First-principles data

Calculations on 5-layer MoS2 with AbA BcB AbA BaB AbA stacking (stacking notation starts at the bottom, capitals mark anions) with optB86b-vdW (remark: not checked against measurements) yield an interlayer spacing between layers 1 and 2 from the bottom (nearest atomic planes) of 3.037 Å, an interlayer spacing between layers 2 and 3 from the bottom (nearest atomic planes) of 3.037 Å, an interlayer spacing between layers 3 and 4 from the bottom (nearest atomic planes) of 3.059 Å and an interlayer spacing between layers 4 and 5 from the bottom (nearest atomic planes) of 3.060 Å.
Calculations on an 8-layer stack of H-MoTe2 in AbA BcB CaC AbA BcB CaC AbA BcB stacking (stacking notation starts at the bottom, capitals mark anions) with optB86b-vdW (remark: not checked against measurements) yield an interlayer spacing between layers 1 and 2 from the bottom (nearest atomic planes) of 3.449 Å, an interlayer spacing between layers 2 and 3 from the bottom (nearest atomic planes) of 3.454 Å, an interlayer spacing between layers 3 and 4 from the bottom (nearest atomic planes) of 3.457 Å, an interlayer spacing between layers 4 and 5 from the bottom (nearest atomic planes) of 3.457 Å, an interlayer spacing between layers 5 and 6 from the bottom (nearest atomic planes) of 3.456 Å and an interlayer spacing between layers 6 and 7 from the bottom (nearest atomic planes) of 3.454 Å.
With optB86b-vdW, we obtain for a stack of MoSe2, WSe2 and WSe2 (bottom to top) in AbA BaB AcA stacking (sites lettered from the bottom, anions in capitals, strained to a common lattice) (remark: not checked against measurements) an interlayer spacing between layers 1 and 2 from the bottom (nearest atomic planes) of 3.179 Å and an interlayer spacing between layers 2 and 3 from the bottom (nearest atomic planes) of 3.199 Å.
With optB86b-vdW, we obtain for 3-layer WSe2 with AbA CaC AbA stacking (stacking notation starts at the bottom, capitals mark anions) (remark: not checked against measurements) an interlayer spacing between layers 1 and 2 from the bottom (nearest atomic planes) of 3.198 Å and an interlayer spacing between layers 2 and 3 from the bottom (nearest atomic planes) of 3.198 Å.
With optB86b-vdW, we obtain for a 5-layer stack of WS2 in AbA BcB CaC AbA CaC stacking (stacking notation starts at the bottom, capitals mark anions) (remark: not checked against measurements) an interlayer spacing between layers 1 and 2 from the bottom (nearest atomic planes) of 3.067 Å, an interlayer spacing between layers 2 and 3 from the bottom (nearest atomic planes) of 3.065 Å, an interlayer spacing between layers 3 and 4 from the bottom (nearest atomic planes) of 3.065 Å and an interlayer spacing between layers 4 and 5 from the bottom (nearest atomic planes) of 3.067 Å.
Calculations on a 3-layer stack of α-In2Se3 (fourfold side down) in AbBcA BaAcB AbBcA stacking (stacking notation starts at the bottom, capitals mark anions) with optB86b-vdW (remark: not checked against measurements; rough, as the gap is nearly or fully closed) yield an interlayer spacing between layers 1 and 2 from the bottom (nearest atomic planes) of 2.985 Å and an interlayer spacing between layers 2 and 3 from the bottom (nearest atomic planes) of 2.984 Å.
Calculations on a 4-layer stack of BN in Ab Bc Ca Ab stacking (sites lettered from the bottom, anions in capitals) with r2SCAN+rVV10 yield an interlayer spacing between layers 1 and 2 from the bottom (nearest atomic planes) of 3.278 Å, an interlayer spacing between layers 2 and 3 from the bottom (nearest atomic planes) of 3.267 Å and an interlayer spacing between layers 3 and 4 from the bottom (nearest atomic planes) of 3.278 Å.
Calculations on a 4-layer stack of MoSe2 in AbA BaB AcA CaC stacking (sites lettered from the bottom, anions in capitals) with rev-vdW-DF2 (remark: not checked against measurements) yield an interlayer spacing between layers 1 and 2 from the bottom (nearest atomic planes) of 3.163 Å, an interlayer spacing between layers 2 and 3 from the bottom (nearest atomic planes) of 3.156 Å and an interlayer spacing between layers 3 and 4 from the bottom (nearest atomic planes) of 3.162 Å.
Calculations on a stack of α-In2Se3-type Ga2Se3 (fourfold side down), α-In2Se3-type Ga2Se3 (fourfold side up) and α-In2Se3-type Ga2Se3 (fourfold side down) (bottom to top) in AbBcA BcAaB AbBcA stacking (sites lettered from the bottom, anions in capitals) with r2SCAN+rVV10 (remark: not checked against measurements) yield an interlayer spacing between layers 1 and 2 from the bottom (nearest atomic planes) of 3.185 Å and an interlayer spacing between layers 2 and 3 from the bottom (nearest atomic planes) of 3.311 Å.
Calculations on a 3-layer stack of InSe in AbbA CaaC AccA stacking (stacking notation starts at the bottom, capitals mark anions) with rev-vdW-DF2 (remark: not checked against measurements) yield an interlayer spacing between layers 1 and 2 from the bottom (nearest atomic planes) of 3.003 Å and an interlayer spacing between layers 2 and 3 from the bottom (nearest atomic planes) of 3.076 Å.